Calculated properties

hydrolytic cleavage of the germanium–oxygen bond of the SiGe model compound GeH2(SiH3)-OH by H2O in an aqueous medium, associative pathway in pure water, 3 extra explicit H2O by DLPNO-CCSD(T)/CBS//B3LYP-D4 plus ωB97M-V/SMD solvation (remark: this method missed its lab check) => ΔG of the reactant complex vs. separated reactants (25 °C) 18.0 kJ/mol, Gibbs free energy of the intermediate (adduct) relative to the separated reactants at 25 °C 118.9 kJ/mol, Gibbs free energy of the product complex relative to the separated reactants at 25 °C 16.9 kJ/mol
aqueous oxidation of the Si-Si bond of SiF3-SiH2PH2 (a cluster model of phosphorus-doped silicon) by HO2⁻, 3 additional explicit water molecules, 1 M etchant, stepwise oxidation by ωB97M-V/C-PCM//B3LYP-D4 (remark: this method missed its lab check) => ΔG of the reactant complex vs. separated reactants (25 °C) 18.2 kJ/mol, Gibbs free energy of the intermediate (adduct) relative to the separated reactants at 25 °C -65.2 kJ/mol, Gibbs energy of the second transition state relative to the separated reactants (2 Si-O bonds form, Si-Si breaks, O-O breaks and H transfer, 25 °C) -26.0 kJ/mol, Gibbs free energy of the product complex relative to the separated reactants at 25 °C -613.5 kJ/mol
scission of the Ge–O linkage in Ge(GeH3)3–OGeH3 (cluster representing the native oxide on Ge) by HF in water, 1 M etchant, 3 more waters treated explicitly, associative channel by r²SCAN-D4/SMD//B3LYP-D4 (remark: this method missed its lab check) => ΔG of the reactant complex vs. separated reactants (25 °C) 13.8 kJ/mol, Gibbs free energy of the intermediate (adduct) relative to the separated reactants at 25 °C 20.6 kJ/mol, Gibbs free energy of the product complex relative to the separated reactants at 25 °C 16.9 kJ/mol
HCl-mediated Ge–Se bond scission in the GeSe model cluster GeH2(OH)-SeGeH3 in water, 3 additional explicit water molecules, 1 M preassociated etchant, associative pathway by PBE0-D3(BJ)/SMD//B3LYP-D4 (remark: this method missed its lab check) => ΔG of the reactant complex vs. separated reactants (25 °C) 7.8 kJ/mol, Gibbs free energy of the intermediate (adduct) relative to the separated reactants at 25 °C 38.1 kJ/mol, ΔG_TS2 relative to the free reactants (Ge-Se breaking, T = 25 °C) 55.8 kJ/mol, Gibbs free energy of the product complex relative to the separated reactants at 25 °C 33.9 kJ/mol
breaking of the Ge-O bond in a cluster model of SiGe, Ge(SiH3)3-OH, by aqueous H2O2 along a pathway that preserves the latter's O-O bond, 3 additional explicit water molecules, 1 M etchant, direct pathway without adduct formation by PBE0-D3(BJ)/SMD//B3LYP-D4 (remark: this method missed its lab check) => ΔG of the reactant complex vs. separated reactants (25 °C) 16.0 kJ/mol, Gibbs energy at 25 °C of the activated complex (forming Ge···O, breaking Ge···O, transfer of 4 H) minus that of the isolated reactants 97.9 kJ/mol, Gibbs free energy of the product complex relative to the separated reactants at 25 °C 15.6 kJ/mol
aqueous cleavage of the Ge-O bond of Ge(GeH3)2(OH)-OGeH3 (a cluster model of germanium's native oxide) by F⁻, 1 M etchant, 3 more waters treated explicitly, associative channel by PBE0-D3(BJ)/SMD//B3LYP-D4 (remark: this method missed its lab check) => ΔG of the reactant complex vs. separated reactants (25 °C) 26.6 kJ/mol, Gibbs energy of activation Δ‡G for TS1 measured from the isolated reactants (formation of the Ge-F bond, 25 °C) 52.6 kJ/mol, Gibbs free energy of the intermediate (adduct) relative to the separated reactants at 25 °C 46.1 kJ/mol, Gibbs free energy of TS2 (Ge–O bond cleavage with H transfer) relative to the separated reactants at 25 °C 76.0 kJ/mol, Gibbs free energy of the product complex relative to the separated reactants at 25 °C 54.4 kJ/mol
aqueous cleavage of the Si-O bond of Si(C(CH3)3)(OH)2-OSiH3 (a cluster model of a low-k film or a silane's monolayer) by H3PO4, 1 M etchant, 3 more waters treated explicitly, associative channel by LC-ωPBE-D3(BJ)/SMD//B3LYP-D4 (remark: this method missed its lab check) => ΔG of the reactant complex vs. separated reactants (25 °C) 17.6 kJ/mol, free energy of TS1 (Si–O formation with H transfer) relative to the isolated reactants at 25 °C 89.1 kJ/mol, free energy of intermediate 1 (adduct) at 25 °C with respect to the separated reactants 65.7 kJ/mol, Gibbs free energy of the second intermediate (adduct) relative to the separated reactants at 25 °C 98.6 kJ/mol, ΔG(INT3, adduct) vs. separated reactants at 25 °C 88.7 kJ/mol, relative Gibbs energy of TS4 (Si-O bond breaking, 25 °C, separated reactants set to zero) 90.7 kJ/mol
aqueous cleavage of the Ti-N bond of Ti(NH2)3-NHTi(NH2)3 (a cluster model of a nitrogen-rich nitride of Ti) by HO2⁻ (keeping its O-O bond), microsolvated by 3 extra waters, 1 mol/L etchant, metal binds the entering ligand first by r²SCAN-D4/SMD//B3LYP-D4 (remark: this method missed its lab check; includes the metal's uptake of water; the metal may hold too few waters; forms with a further bridge, which can be much lower, were left out) => ΔG of the reactant complex vs. separated reactants (25 °C) -294.7 kJ/mol, free energy of TS1 (Ti–O formation with H transfer) relative to the isolated reactants at 25 °C -299.9 kJ/mol, relative Gibbs energy of intermediate 1 (bond intact, new group other than H2O on the metal center, 25 °C, separated reactants = 0) -304.8 kJ/mol, Gibbs free energy of the second intermediate (bond intact, new non-water ligand on the metal) relative to the separated reactants at 25 °C -339.9 kJ/mol, free energy of the H-transfer transition state TS3 relative to the isolated reactants at 25 °C -339.9 kJ/mol, third-intermediate free energy relative to infinitely separated reactants (non-water ligand added to the metal, bond still intact, T = 25 °C) -356.1 kJ/mol
oxidative attack of peracetic acid on the Si–Sn bond of SiH3–SnH3 (a cluster mimicking SiGeSn) in aqueous medium, 3 additional explicit water molecules, 1 M etchant, stepwise oxidation by LC-ωPBE-D3(BJ)/SMD//B3LYP-D4 (remark: this method missed its lab check) => ΔG of the reactant complex vs. separated reactants (25 °C) 22.7 kJ/mol, Gibbs free energy of the intermediate (adduct) relative to the separated reactants at 25 °C 99.7 kJ/mol, free energy of the second transition state (formation of the Sn-O bond, cleavage of the Si-Sn and O-O bonds and hydrogen transfer) with respect to the isolated reactants at 25 °C 115.2 kJ/mol, Gibbs free energy of the product complex relative to the separated reactants at 25 °C -404.2 kJ/mol
wet-etch step in which aqueous HF cleaves the Si-H bond on silicon (modeled as the cluster Si(SiH3)3-H), 1 M etchant, 2 more waters treated explicitly, associative channel by ωB97M-V/C-PCM//B3LYP-D4 (remark: this method missed its lab check) => ΔG of the reactant complex vs. separated reactants (25 °C) 37.9 kJ/mol, Gibbs free energy of the intermediate (adduct) relative to the separated reactants at 25 °C 138.0 kJ/mol, G_TS2 − ΣG(isolated reactants) at 25 °C (cleavage of the Si–H bond accompanied by 2 H transfers) 148.1 kJ/mol, Gibbs free energy of the product complex relative to the separated reactants at 25 °C -25.8 kJ/mol
the aqueous cleavage of the Si-As bond of SiH2(OH)-AsH2 (a cluster model of arsenic-doped silicon) by HF with H3O⁺, 3 further explicit waters, etchant at 1 mol/L, its parts already together, associative path by r²SCAN-D4/SMD//B3LYP-D4 (remark: this method missed its lab check) => ΔG of the reactant complex vs. separated reactants (25 °C) 22.4 kJ/mol, Gibbs free energy of the first transition state (Si-F bond formation and 3 H transfers) relative to the separated reactants at 25 °C 52.6 kJ/mol, free energy of intermediate 1 (adduct) at 25 °C with respect to the separated reactants 22.7 kJ/mol, G_rel of the 2nd TS (H transfer, 25 °C, reference: reactants at infinite separation) 50.7 kJ/mol, Gibbs free energy of the second intermediate (adduct) relative to the separated reactants at 25 °C 26.9 kJ/mol, ΔG(INT3, adduct) vs. separated reactants at 25 °C 33.1 kJ/mol
the aqueous cleavage of the Ge-N bond of GeF3-NH2 (a cluster model of the oxidised surface of a nitride of Ge) by F⁻, 3 further explicit waters, etchant at 1 mol/L, associative path by r²SCAN-D4/SMD//B3LYP-D4 (remark: this method missed its lab check) => ΔG of the reactant complex vs. separated reactants (25 °C) 22.6 kJ/mol, free energy of intermediate 1 (adduct) at 25 °C with respect to the separated reactants -23.1 kJ/mol, Gibbs energy ΔG at 25 °C of transition state 2 (2 hydrogen transfers) referenced to infinitely separated reactants -12.0 kJ/mol, Gibbs free energy of the second intermediate (adduct) relative to the separated reactants at 25 °C -43.1 kJ/mol, Gibbs free energy change at 25 °C from the separated reactants to the third transition state (2 H transfers) -42.3 kJ/mol, ΔG(INT3, adduct) vs. separated reactants at 25 °C -58.1 kJ/mol
SiH(SiH3)F-H + F⁻ (aqueous Si-H cleavage, Si cluster model), 1 M etchant, 3 more waters treated explicitly, associative channel by r²SCAN-D4/SMD//B3LYP-D4 (remark: this method missed its lab check) => ΔG of the reactant complex vs. separated reactants (25 °C) 24.4 kJ/mol, Gibbs free energy of the intermediate (adduct) relative to the separated reactants at 25 °C 1.4 kJ/mol, free energy of the second transition state (Si–H bond breaking and hydrogen transfer) with respect to the isolated reactants at 25 °C 70.0 kJ/mol, Gibbs free energy of the product complex relative to the separated reactants at 25 °C -80.1 kJ/mol
HF-mediated Si–Ge bond scission in the SiGe model cluster SiH2(GeH3)-GeH3 in water, 1 M etchant, 4 more waters treated explicitly, associative channel by LC-ωPBE-D3(BJ)/SMD//B3LYP-D4 (remark: this method missed its lab check) => ΔG of the reactant complex vs. separated reactants (25 °C) 25.6 kJ/mol, Gibbs free energy of the first transition state (Si-F bond formation and 2 H transfers) relative to the separated reactants at 25 °C 74.9 kJ/mol, free energy of intermediate 1 (adduct) at 25 °C with respect to the separated reactants 74.1 kJ/mol, Gibbs free energy of the product complex relative to the separated reactants at 25 °C -29.0 kJ/mol
reaction of the MoO3 model cluster MoO2(OH)-OMoO2OH with HF2⁻ and NH4⁺ in water that breaks the Mo–O bond, 3 more waters included explicitly, 1 mol dm⁻³ etchant with its components already associated, metal first takes up the new ligand by ωB97M-V/SMD//B3LYP-D4 (remark: this method missed its lab check; includes the metal's uptake of water; the metal may hold too few waters; forms with a further bridge, which can be much lower, were left out) => ΔG of the reactant complex vs. separated reactants (25 °C) 2.3 kJ/mol, intermediate free energy referenced to the free reactants (bond not yet broken, entering group other than water bonded to the metal, 25 °C) -29.5 kJ/mol, Gibbs free energy of the product complex relative to the separated reactants at 25 °C -4.4 kJ/mol
the aqueous cleavage of the Al-O bond of Al(OH)2(H2O)-OAl(OH)2(H2O) (a cluster model of Al2O3) by H2O2 (keeping its O-O bond), 3 further explicit waters, etchant at 1 mol/L, a path on which the metal first binds the new group by ωB97M-V/SMD//B3LYP-D4 (remark: this method missed its lab check; includes the metal's uptake of water; the metal may hold too few waters; forms with a further bridge, which can be much lower, were left out) => ΔG of the reactant complex vs. separated reactants (25 °C) -15.9 kJ/mol, Gibbs free energy of the second intermediate (bond intact, new non-water ligand on the metal) relative to the separated reactants at 25 °C -11.1 kJ/mol, G(TS3, Al-O breaking + H transfer) − G(separated reactants) at 25 °C 34.9 kJ/mol
aqueous acid attack by H3O⁺ on cluster-modeled SiO2 (Si(OSiH3)(OH)2-OSiH3) with hydrolytic Si-O bond rupture, 1 M etchant, 4 more waters treated explicitly, associative channel by ωB97M-V/C-PCM//B3LYP-D4 (remark: this method missed its lab check; probably too high, as the hydronium must stay beside the bond) => ΔG of the reactant complex vs. separated reactants (25 °C) 27.3 kJ/mol, free energy of intermediate 1 (adduct) at 25 °C with respect to the separated reactants 79.1 kJ/mol, Gibbs free energy of the second intermediate (adduct) relative to the separated reactants at 25 °C 78.3 kJ/mol, ΔG(INT3, adduct) vs. separated reactants at 25 °C 82.4 kJ/mol, Gibbs free energy of the product complex relative to the separated reactants at 25 °C 53.5 kJ/mol